DFT results

At the r2SCAN level, Cd substituting for Sc in Sc2Mn2O7 (scandium manganese oxide) (Fd-3m, no. 227) (1 in 8) shows a total magnetic moment per cell of 23 Bohr magnetons and a maximum local spin moment of 2.677 Bohr magnetons.

According to LDA, Cd substituting for Si in beta-Y2Si2O7 (1 in 6) has a total magnetic moment per cell of 2 Bohr magnetons and a maximum local spin moment of 0.535 Bohr magnetons.

According to r2SCAN, Ag substituting for In in wolframite NbInO4 (1 in 4) has a total magnetic moment per cell of 2 Bohr magnetons and a maximum local spin moment of 0.785 Bohr magnetons.

According to r2SCAN, neutral interstitial O in LaFe3Ge2 (lanthanum iron germanide) (P6_3/mmc, no. 194) (36-atom cell) (remark: doubtful) has a total magnetic moment per cell of 42.86 Bohr magnetons.

According to AM05, a neutral Mg vacancy in CsMgBr3 (P63/mmc) (30-atom cell) (remark: doubtful: the moment doesn't fit the electron count, so bands are partly filled on this k-mesh) has a total magnetic moment per cell of 1.805 Bohr magnetons and a maximum local spin moment of 0.161 Bohr magnetons.

At the PBEsol level, a neutral Fe vacancy (14-fold site) in ZrFe3Ge2 (P63/mmc) (36-atom cell) (remark: doubtful) shows a total magnetic moment per cell of 22.27 Bohr magnetons.

According to r2SCAN+D3(BJ)-ATM, In substituting for Zn in Mg5ZnO6 (P-3m1) (1 in 4) (remark: doubtful) has a total magnetic moment per cell of 0.125 Bohr magnetons and a maximum local spin moment of 0.019 Bohr magnetons.

At the EV93 level, Sn substituting for As (site 1 of 3) in GaAlBAs3 (Cm) (1 in 18) (remark: doubtful) shows a total magnetic moment per cell of 0.331 Bohr magnetons and a maximum local spin moment of 0.072 Bohr magnetons.

According to PBEsol+D3(BJ), the neutral Sb vacancy in full-Heusler AuBa2Sb (32-atom cell) (remark: doubtful) has a total magnetic moment per cell of 0.248 Bohr magnetons and a maximum local spin moment of 0.004 Bohr magnetons.

At the PBEsol level, the neutral Zn vacancy (site 1 of 2) in MgCdZn6O8 (magnesium cadmium zinc oxide) (P3m1, no. 156) (32-atom cell) (remark: doubtful: the moment doesn't fit the electron count, so bands are partly filled on this k-mesh) shows a total magnetic moment per cell of 1.681 Bohr magnetons and a maximum local spin moment of 0.308 Bohr magnetons.

According to TASK, Na substituting for Sn in rutile SnO2 (P42/mnm) (12.5% Na) has a total magnetic moment per cell of 3 Bohr magnetons and a maximum local spin moment of 0.515 Bohr magnetons.

According to r2SCAN+D3(BJ), the neutral Cd vacancy (site 1 of 3) in Mg2Cd3Zn3S8 (magnesium cadmium zinc sulfide) (Pm, no. 6) (32-atom cell) (remark: doubtful: the moment doesn't fit the electron count, so bands are partly filled on this k-mesh) has a total magnetic moment per cell of 1.778 Bohr magnetons and a maximum local spin moment of 0.303 Bohr magnetons.

At the r2SCAN+D3(BJ) level, a neutral La vacancy in La2SeF2Cl2 (R-3m) (28-atom cell) (remark: doubtful: the cell, or its vacuum, may be too small for this result) shows a total magnetic moment per cell of 1 Bohr magnetons and a maximum local spin moment of 0.673 Bohr magnetons.

At the vdW-DF2 level, Co substituting for Ge (4-fold site) in Ge3N4 (I4_1/amd, no. 141) (1 in 12) (remark: doubtful: the moment doesn't fit the electron count, so bands are partly filled on this k-mesh) shows a total magnetic moment per cell of 1.157 Bohr magnetons and a maximum local spin moment of 1.164 Bohr magnetons.

According to r2SCAN, a neutral O vacancy in AmO2 (Fm-3m) (24-atom cell) has a total magnetic moment per cell of 42 Bohr magnetons and a maximum local spin moment of 5.531 Bohr magnetons.

At the r2SCAN+D3(BJ) level, Te substituting for In in β-InSe (P63/mmc) (1 in 16) shows a total magnetic moment per cell of 1 Bohr magnetons and a maximum local spin moment of 0.323 Bohr magnetons.

At the PBEsol level, the neutral H vacancy in CsH (cesium hydride) (P-6m2, no. 187) (36-atom cell) shows a total magnetic moment per cell of 1.002 Bohr magnetons and a maximum local spin moment of 0.016 Bohr magnetons.

According to HSE06, Ni substituting for Ir in Hf-Mn-Ir compound Hf2MnIr (Fm-3m, no. 225) (1 in 8) (remark: doubtful) has a total magnetic moment per cell of 1.872 Bohr magnetons and a maximum local spin moment of 1.148 Bohr magnetons.

At the B1WC level, Mo substituting for vanadium in KVCl6 (potassium vanadium chloride) (F-43m, no. 216) (1 in 4) shows a total magnetic moment per cell of 1 Bohr magnetons and a maximum local spin moment of 0.736 Bohr magnetons.

At the r2SCAN+rVV10 level, Co substituting for Zn in stannite Cu2ZnSiTe4 (I-42m) (1 in 4) shows a total magnetic moment per cell of 3 Bohr magnetons and a maximum local spin moment of 2.262 Bohr magnetons.

At the r2SCAN level, As substituting for O (4-fold site) in Bi3InO6 (bismuth indium oxide) (R-3, no. 148) (1 in 24) shows a total magnetic moment per cell of 1 Bohr magnetons and a maximum local spin moment of 0.370 Bohr magnetons.

At the r2SCAN level, Sn substituting for Bi in Rb-K-Au-Bi compound RbKAuBi (Ama2, no. 40) (1 in 8) shows a total magnetic moment per cell of 0.999 Bohr magnetons and a maximum local spin moment of 0.226 Bohr magnetons.

According to PBEsol, O substituting for F (site 3 of 3) in Ruddlesden-Popper Ni2K3F7 (1 in 14) (remark: not the ground state) has a total magnetic moment per cell of 7 Bohr magnetons and a maximum local spin moment of 1.664 Bohr magnetons.

At the PBEsol level, the neutral Rb vacancy in Rb2VMnF6 (rubidium vanadium manganese fluoride) (Fm-3m, no. 225) (30-atom cell) shows a total magnetic moment per cell of 7 Bohr magnetons and a maximum local spin moment of 4.080 Bohr magnetons.

According to r2SCAN+rVV10, Y substituting for Zr in K2Li2ZrTe4 (C2) (1 in 4) (remark: doubtful) has a total magnetic moment per cell of 0.224 Bohr magnetons and a maximum local spin moment of 0.043 Bohr magnetons.

According to LDA, Si substituting for As (site 3 of 3) in In4PAs3 (P222_1, no. 17) (1 in 12) (remark: doubtful) has a total magnetic moment per cell of 0.000 Bohr magnetons and a maximum local spin moment of 0.000 Bohr magnetons.

At the SOGGA11-X level, a neutral V vacancy in CsVI3 (P63/mmc) (30-atom cell) (remark: not the ground state) shows a total magnetic moment per cell of 13 Bohr magnetons and a maximum local spin moment of 2.696 Bohr magnetons.

According to HSE06, Cd substituting for Zn in Mn4ZnN3 (manganese zinc nitride) (P6_3/mmc, no. 194) (16.7% Cd) has a total magnetic moment per cell of 94.47 Bohr magnetons and a maximum local spin moment of 3.877 Bohr magnetons.

At the rev-vdW-DF2 level, Mn substituting for Ti in Ti-Sn compound Ti3Sn (Pm-3m, no. 221) (1 in 24) (remark: doubtful: the result may owe much to the strain of another method's geometry) shows a total magnetic moment per cell of 2.476 Bohr magnetons.

At the r2SCAN level, Mo substituting for vanadium in MgVO2 (magnesium vanadium oxide) (I4_1/amd, no. 141) (1 in 8) shows a total magnetic moment per cell of 1 Bohr magnetons and a maximum local spin moment of 2.310 Bohr magnetons.

At the MS1 level, the neutral O vacancy (site 4 of 6) in Mg3CdSn2O6 (magnesium cadmium tin oxide) (Pm, no. 6) (24-atom cell) shows a total magnetic moment per cell of 0.000 Bohr magnetons and a maximum local spin moment of 0.000 Bohr magnetons.

According to r2SCAN+D3(BJ), Bi substituting for Te (site 2 of 7) in Cd2Hg2Zn3Te7 (cadmium mercury zinc telluride) (Cm, no. 8) (1 in 21) (remark: doubtful: the moment doesn't fit the electron count, so bands are partly filled on this k-mesh) has a total magnetic moment per cell of 0.550 Bohr magnetons and a maximum local spin moment of 0.111 Bohr magnetons.